{"formula": "LaNiAl3", "sg": "I4mm, No. 107", "xc": "r2SCAN meta-GGA", "width of the photon-energy range with hyperbolic dispersion [eV]": 0.00, "mean imaginary part of the interband dielectric function from 800 to 2500 nm": 31}
{"formula": "TaVNi", "sg": "Imma, No. 74", "xc": "r2SCAN meta-GGA", "width of the photon-energy range with hyperbolic dispersion [eV]": 0.00, "mean imaginary part of the interband dielectric function from 800 to 2500 nm": 55}
{"formula": "SrPtIn2", "sg": "Cmcm", "xc": "r2SCAN meta-GGA", "width of the photon-energy range with hyperbolic dispersion [eV]": 0.00, "mean imaginary part of the interband dielectric function from 800 to 2500 nm": 28}
{"formula": "BaAu2GaSn", "sg": "P4/nmm", "xc": "r2SCAN meta-GGA", "width of the photon-energy range with hyperbolic dispersion [eV]": 0.00, "mean imaginary part of the interband dielectric function from 800 to 2500 nm": 36}
{"formula": "SrIr6In6", "sg": "Immm, No. 71", "xc": "r2SCAN meta-GGA", "width of the photon-energy range with hyperbolic dispersion [eV]": 0.00, "mean imaginary part of the interband dielectric function from 800 to 2500 nm": 38}
{"formula": "Cu5AlSi2", "sg": "Pbam, No. 55", "xc": "r2SCAN meta-GGA", "width of the photon-energy range with hyperbolic dispersion [eV]": 0.00, "mean imaginary part of the interband dielectric function from 800 to 2500 nm": 46}
{"formula": "Zn3Al", "sg": "P4/mmm, No. 123", "xc": "r2SCAN meta-GGA", "width of the photon-energy range with hyperbolic dispersion [eV]": 0.00, "mean imaginary part of the interband dielectric function from 800 to 2500 nm": 23}
{"formula": "MgPt2AuO6", "sg": "Cmmm, No. 65", "xc": "r2SCAN meta-GGA", "width of the photon-energy range with hyperbolic dispersion [eV]": 0.30, "mean imaginary part of the interband dielectric function from 800 to 2500 nm": 1.3}